Calculated properties

According to DFT-LDA, F substituting for O (site 1 of 4) in WTiRu2O8 (space group Cmm2) (12.5% F) (remark: doubtful: the average over energy may be far from the value at the Fermi level itself, and can even change the other way) has a density of states within about 0.4 eV of the Fermi level of 0.331 states/eV per atom.

At the DFT (PBEsol) level, the (11-20) surface of CoNiSi4 (space group R-3m) (3.8 Å film) shows a mean distance to the nearest neighbour of 2.282 Å, a distance between the film's outermost nuclei of 2.069 Å and a shortest distance between two atoms of 2.269 Å.

At the DFT (PBEsol) level, the (110) surface of PdZnAl (space group F-43m) (10.4 Å film) shows a density of states within about 0.2 eV of the Fermi level of 0.424 states/eV per atom.

According to LAK, the (110) facet of zinc-blende indium(III) phosphide (10.5 Å thick film) has an ionization energy of 5.59 eV. As measured, it has an ionisation energy of 5.69 eV ((110) face, photothreshold).

According to DFT (PBEsol), the (100) facet of orthorhombic lithium yttrium aluminum silicide (LiYAlSi2) (space group No. 44) (6.0 Å thick film) (remark: doubtful: it includes the strain energy of another functional's geometry) has a surface energy of 1.19 J/m2.

At the PBE+D3(BJ) level, a W dopant on a Nb site in hexagonal SbNbS4 (space group No. 187) (site fraction 1/4) (remark: doubtful) shows a density of states within about 0.4 eV of the Fermi level of 0.484 states/eV per atom.

At the WC level, a Ta dopant on a W site (site 1 of 2) in tetragonal strontium calcium tungsten oxide (SrCaW2O8) (space group No. 82) (site fraction 1/4) shows a net spin moment of the cell of 1 μB and a largest spin moment on one atom of 0.157 μB.

At the DFT (PBEsol) level, a neutral Mn vacancy in cubic manganese diselenide (space group No. 205) (periodic cell with 24 atoms) (remark: not the ground state) shows a density of states within about 0.4 eV of the Fermi level of 0.659 states/eV per atom, a spin polarisation near the Fermi level of -78.28 %, a net spin moment of the cell of 9.114 μB and a largest spin moment on one atom of 1.347 μB.

According to DFT (PBE), the (100) facet of tetragonal intermetallic TiAg (space group No. 129) (5.7 Å thick film) has a density of states within about 0.2 eV of the Fermi level of 1.076 states/eV per atom.

At the DFT (PBE) level, the (0001) facet of hcp scandium (7.6 Å thick film) shows a work function of 3.50 eV. Experimentally, Sc (hcp, P63/mmc) has a work function of 3.5 eV.

According to PBE+D3(BJ), a neutral S vacancy in 1T-hafnium disulphide (space group No. 164) (biaxial ε_∥ = +3% on (0001), 27 atoms/cell) has a mean outward shift of the defect site's first shell of neighbours of 0.340 Å and a largest shift of a host atom of 0.340 Å.

According to DFT (PBE), a Ba dopant on a Sr site in tetragonal strontium calcium titanium oxide (SrCaTi2O6) (space group No. 121) (site fraction 1/4) has a calculated widest gap near the Fermi level of 2.139 eV and a calculated gap between filled and empty levels of 2.139 eV.

According to optB88-vdW, a (001)-oriented film of tantalum monocarbide (roughly 11 Å in thickness, outermost Ta sites occupied by V) has a work function of 4.64 eV.

According to DFT (PBEsol), the (110) facet of cubic intermetallic MoRu (space group No. 221) (13.2 Å thick film) has a work function of 4.81 eV.

According to MS2, a free-standing 2D crystal of monoclinic rhenium tungsten sulfide (ReWS4) (space group No. 6) (1-layer) has a density of states within about 0.2 eV of the Fermi level of 0.477 states/eV per atom.

According to r2SCAN meta-GGA, the (001) facet of tetragonal diiron silicide (space group No. 139) (8.8 Å thick film) (remark: doubtful) has a work function of 4.54 eV.

At the PW91 level, the (010) facet of orthorhombic zirconium tungsten silicide (ZrWSi) (space group No. 46) (6.2 Å thick film) shows a work function of 3.02 eV.

According to DFT (PBE), the (11-20) facet of trigonal InGaNAs (space group No. 156) (3.5 Å thick film) has an ionization energy of 5.11 eV.

At the r2SCAN meta-GGA level, a neutral Zr vacancy (4-fold site) in ZrTi2O (space group Cmmm) (32-atom cell) shows a density of states within about 0.4 eV of the Fermi level of 0.728 states/eV per atom.

According to DFT (PBEsol), the (001) facet of rock-salt indium(III) nitride (7.0 Å thick film) has a mean distance to the nearest neighbour of 2.306 Å, a distance between the film's outermost nuclei of 4.620 Å and a shortest distance between two atoms of 2.302 Å.

According to DFT (PBEsol), tetragonal magnesium cadmium sulfide (Mg4CdS5) (space group No. 119) has an elastic constant C13 of 52.56 GPa, an elastic constant C33 of 69.69 GPa, an elastic constant C44 of 27.32 GPa, a Poisson's ratio (Hill average) of 0.362, a longitudinal speed of sound in a polycrystal of 5.567 km/s and a transverse speed of sound in a polycrystal of 2.590 km/s.

According to r2SCAN meta-GGA, Hf2Ti6C5 (space group R-3m) has a density of 6.933 g/cm³, a mean distance to the nearest neighbour of 2.139 Å, a lattice constant a of 6.230 Å, a lattice constant c of 15.05 Å, a mean distance from Hf to its 3 nearest neighbours of 2.223 Å and a mean distance from Ti to its 3 nearest neighbours of 2.135 Å.

According to PET-OMat-S (machine-learned potential), trigonal titanium vanadium aluminum carbide (TiV3Al2C2) (space group No. 156) has a bulk modulus of 152 GPa.

At the r2SCAN meta-GGA level, the (11-20) surface of Al4P3Sb (space group R3m) (8.0 Å film) shows an ionization energy of 5.40 eV.